Simulation summary

1T-HfTe2 (P-3m1) was studied in r2SCAN+rVV10, where its plasmonic FOM (−Re ε/Im ε) at 1064 nm equals 0.00, its reflectivity at 1064 nm equals 47 %, its daylight transmittance at a film thickness of 10 nm equals 48 % and its reflectance contrast between polarisations at 1064 nm equals 12 points.